Within DFT (r2SCAN), an In atom (with a share of the trapped electrons; neighbours O at 2.13, 2.19, 2.21 and 2.29 Å; nearest metal In at 2.81 Å; 1.84 Å from the defect) at an O vacancy (charge 0; the missing O was bonded to 2 In and 1 Ga; nearest metals In at 1.7 Å, In at 1.8 Å, Ga at 2.2 Å, Ga at 2.9 Å and In at 3.4 Å) in amorphous InGaZnO4 of low density (5.24 g/cm³) (remark: such values missed their lab check, which had only other elements; a learned potential made the glass; the sign means little, as η is near 1) is found to have a ¹¹⁵In quadrupolar coupling constant C_Q of 296 MHz and an asymmetry parameter η of the electric field gradient tensor of 0.96.
Within hybrid DFT (HSE06), the Sn-B pair (SnSi–BSi) in low quartz (silica) (charge 0, spin 1/2, about C1 symmetry, nucleus: Si with 4 O at 1.60 to 1.65 Å, 3.11 Å from the atom with the most spin) (remark: the isotropic part lacks core polarization) is found to have a ²⁹Si isotropic hyperfine coupling constant of 16.2 MHz and an axial spin-dipolar term b of the ²⁹Si A-tensor (A∥ = a_iso + 2b) of -0.58 MHz.